cubic ordered Hf₀.₂₅Zr₀.₇₅Se₂ (#215), at 1 GPa by PBEsol -> lattice constant a 6.501 Å, density 6.551 g/cm³, mean distance to the nearest neighbour 2.650 Å, shortest distance from Hf to its first shell of neighbours 2.569 Å, longest distance from Hf to its first shell of neighbours 2.569 Å, change in volume -1.081 %
orthorhombic Pb₂ZrGeO₆ (#38), ε_biax = -3.6% in the (100) plane by PBE -> volume 14 Å³/atom